DFT results

With r²SCAN+rVV10 on rev-vdW-DF2 geometries, we obtain for an ordered monolayer of the alcohol C4H10O (R-OH → RO* + ½ H2, R = butyl) on bare (111)-oriented aluminum surface (remark: this kind of calculation missed its lab check) a grafting density σ with minimum energy per molecule (σ = 3.63, 4.15 or 4.84) of 3.63 molecules/nm². With r²SCAN, we obtain for cobalt replacing zinc in zincite (ZnO) (spin magnetic moments of 4 and 3 μB in charge states +1 and 0, respectively) (remark: from an extrapolated curve; such values missed their lab check) a reorganization energy in charge state +1, from the optimized geometry of charge state 0 of 0.65 eV and a Huang–Rhys factor for lattice relaxation after the charge-state change 0 → +1, evaluated in charge state +1 of 11. With r²SCAN, we obtain for an As dangling bond (backed by two Ga and one In) with O in place of the As near the interface of Al2O3 on In0.5Ga0.5As(110) (d = 1.0 Å from interface 2 into In0.5Ga0.5As, lower In0.5Ga0.5As(110)/Al2O3 interface) (remark: one site in one model; one charge is only metastable; the defect moves or rebonds away from this site; the same calculation in HSE06 missed its lab check) an ε(-1/-2) − E_VBM, In0.5Ga0.5As of 0.24 eV. Calculations on the decomposition of Si2H6* to SiH3SiH2* + H* over Co/Si-terminated CoSi(100) in the presence of preadsorbed atomic chlorine (8.5 atoms/nm²) (lateral cell area: 1.17 nm²) with r²SCAN+rVV10//rev-vdW-DF2 (remark: the same calculation in rev-vdW-DF2 missed its lab check on clean surfaces' barriers; the surface itself rearranges; it may split as it lands; the layer rearranges into a higher form than its reference, and a lower one may exist; the slab's lower magnetic state isn't used) yield an E_a from the adsorbed reactant of 0.95 eV. Calculations on sulfur replacing arsenic neighboring a gallium-site vacancy in zincblende GaAs in F-43m (charge 0, spin 1, about Cs symmetry, nucleus: As with 4 Ga at 2.45 to 2.48 Å, 4.11 Å from the atom with the most spin, mean of 2 alike) with PBEsol on HSE06 geometries (remark: the ground state is unsure) yield a ⁷⁵As nuclear quadrupole coupling constant of 10.6 MHz and an integrated spin magnetization in the atom's Voronoi volume of 0.038 electrons. With DD-PBE0 on HSE06 geometries, we obtain for N on O's site next to Si on La's site in hexagonal La2O3 in P-3m1 (charge -1, spin 1/2, on the O site with 4 La at a mean 2.39 Å, about C1 symmetry, nucleus: N with 1 Si at 1.70 Å and 3 La at 2.50 to 2.58 Å, part of the defect, 4.24 Å from the atom with the most spin) (remark: this charge is never the stable one; the cell is far too small for this state) an isotropic hyperfine parameter A_iso of ¹⁴N of 0.42 MHz, an axial part b of the ¹⁴N hyperfine interaction (A∥ = a_iso + 2b) of 0.05 MHz, a ¹⁴N NQCC of 0.80 MHz and an integrated spin magnetization in the atom's Voronoi volume of 0.001 electrons. Calculations on a shorted capacitor of tetragonal (P4mm) PbZr0.5Ti0.5O3 (001) between VN(001) electrodes (17 cation planes thick, ending in (Zr,Ti)O2, ordered alloy, rock-salt VN strained to fit the film, abrupt single-domain model) with PBEsol with a finer k-mesh on r²SCAN+rVV10 geometries (remark: the same calculation in r2SCAN+rVV10 missed its lab check; sensitive to spin; carriers spilled into the film in r2SCAN+rVV10, so barriers and fields reflect a pinned band edge, not the interface; includes any change in the interface's bonding) yield an n-type SBH difference between polarization states (away from minus toward the electrode) of 0.60 eV. With ωB97M-V/SMD//B3LYP-D4, we obtain for the aqueous cleavage of the Si-Ge bond of Si(GeH3)(OH)2-GeH3 (a cluster model of SiGe) by OH⁻ (4 further explicit waters, etchant at 1 mol/L, associative path) (remark: this method missed its lab check; ωB97M-V's barriers for Ge and SiGe are far above those from measured etch rates) an overall free-energy barrier ΔG‡ (25 °C, largest climb from the reactants or any earlier minimum) of 56.5 kJ mol⁻¹, a log₁₀(k_TST/s⁻¹) per bond (25 °C, [etchant] = 1 M) of 2.9 and a per-bond log_10(k_TST/L mol⁻¹ s⁻¹) at 25 °C in the dilute limit of 6.5. Calculations on platinum replacing aluminum in w-AlN (charge +1, spin 1, about C3v symmetry, nucleus: Al with 4 N at 1.87 to 1.89 Å, 3.18 Å from the atom with the most spin, mean of 6 alike) with PBEsol on HSE06 geometries (remark: the isotropic part lacks core polarization) yield a ²⁷Al isotropic hyperfine coupling constant of 5.88 MHz and a b(²⁷Al) = (A_∥ − A_iso)/2 of 0.99 MHz. Calculations on diffusion of interstitial argon in Ti2AlC in P6_3/mmc (on the way Ar takes a site of Al and pushes that atom out, in the fastest direction, within the (001) plane, under 1 bar of Ar, as if the solution stayed dilute and no compound formed) with r²SCAN + harmonic transition-state theory (remark: not checked against measurements; one hop wasn't confirmed by a DFT saddle, so a barrier may be higher; a lower path may have been missed) yield a log10 permeability in atoms/(m·s) at 100 °C of -71.7, a log10 permeability in atoms/(m·s) at 400 °C of -32.9 and a log10 permeability in atoms/(m·s) at 800 °C of -14.8. With ωB97X-D3(BJ), we obtain for the gas-phase oxidative addition CuCp + SiH2Cl2 → Cu(SiH2Cl)CpCl a q(Cu) (Hirshfeld, reactant 1) of 0.42 e, a r(Si-Cl) for the reacting bond of reactant 2 of 2.04 Å, a Mayer bond order (MBO) of the reactive Si–Cl bond in the second reactant of 1.18 and a charge on the silicon centre in the second reactant by Hirshfeld partitioning of 0.35 e. Calculations on Hf on Si's site next to a vacancy of N in β-Si3N4 in P63/m (charge -3, on the N site with 3 Si at 1.73 to 1.74 Å, atom: N with 2 Si at 1.65 to 1.67 Å and 1 Hf at 2.05 Å, 2.1 Å from the defect) with HSE06 ΔSCF on r²SCAN geometries (remark: such values missed their lab check) yield a N 1s XPS chemical shift vs. the equivalent site in the defect-free crystal of -2.84 eV and a N 1s BE shift referenced to the mean over N sites in the pristine host of -3.14 eV. With r²SCAN ΔSCF on r²SCAN+rVV10 geometries, we obtain for a C atom (in C4H11NSi; bonded to 3 H and C) of reacted SiH3(NEt2) (split into C4H11NSi (on Mo) and 2 × H (on Mo)) on bare (110)-oriented molybdenum surface (adsorbed at a surface density of 0.89 × 10¹⁴ per cm²) (remark: not checked against measurements; other products may be lower; the hole is probably overscreened in this small cell; a charge-transfer final state, so the main line may lie higher) a core-level C 1s binding-energy shift (relative to C bonded to 3 H and C in gaseous SiH3(NEt2), after adding the adsorbate-free surface's work function) of -0.24 eV and a final-state (screening) part of the C 1s shift (relative to C bonded to 3 H and C in gaseous SiH3(NEt2), after adding the adsorbate-free surface's work function) of -1.50 eV. With r²SCAN, we obtain for a Zn atom (neighbours O at 1.97, 1.98, 1.98 and 2.01 Å; nearest metal Zn at 2.90 Å; 3.42 Å from the defect) at interstitial H (charge +1; as a hydroxyl; nearest metals Zn at 2.3 Å, In at 2.5 Å, In at 2.6 Å, In at 2.8 Å and In at 2.9 Å) in amorphous oxide of In and Zn in the atomic ratio 1:2 (remark: not checked against measurements; a learned potential made the glass; without the cell's charged background, about 0.2 eV higher per unit of positive charge; with the core hole its sign may differ) a Zn 1s binding energy shift in the initial-state approximation, relative to the Zn mean in the pristine film of 0.17 eV and an initial-state Zn 1s core-level shift (CLS) from the same atom's binding energy in the pristine structure of 0.15 eV. With LC-ωPBE-D3(BJ)/SMD//B3LYP-D4, we obtain for the aqueous cleavage of the Si-N bond of SiCl(OH)2-NHSiH3 (a cluster model of nitride with leftover Cl) by HF with H3PO4 (microsolvated by 3 additional H2O, c(preassociated etchant) = 1 mol/L, associative path) (remark: this method missed its lab check; the change with temperature is unreliable; ωB97M-V's Si-N barriers are far below those from measured etch rates) a log10 of the pseudo-first-order Eyring rate constant per bond in s⁻¹ at 80 °C and 1 mol/L preassociated etchant of 4.4 and a log10 of the pseudo-first-order Eyring rate constant per bond in s⁻¹ at 160 °C and 1 mol/L preassociated etchant of 4.0. Calculations on a single Ge adatom on the clean (0001) surface of α-quartz SiO2, reconstructed into siloxane bridges with GGA-PBEsol (remark: the same calculation in r2SCAN+rVV10 missed its lab check on barriers) yield an E_a for hopping along the fast-diffusion direction of 0.194 eV and an activation energy for adatom hopping in the second easiest direction of 0.203 eV.